H_i near the amorphous-SiO2/β-Ga2O3(-201) heterointerface (depth of 1.5 Å in amorphous SiO2 from interface 2, 1 O neighbor(s) in charge state +1, 1 Ga neighbor(s) in charge state -1) was studied in HSE06 hybrid DFT (remark: one site in one model; a metastable level; the H stays a proton, with its electrons on the stack's own atoms; this method missed its lab check; includes rebonding), where its vertical level above valence band of β-Ga2O3 (charge -1 to 0) equals 0.62 eV, its relaxation energy after the vertical transition from charge -1 to 0 equals 2.28 eV and its mass-weighted structural difference between the equilibrium geometries in charge states 0 and -1 equals 9.7 amu^½ Å.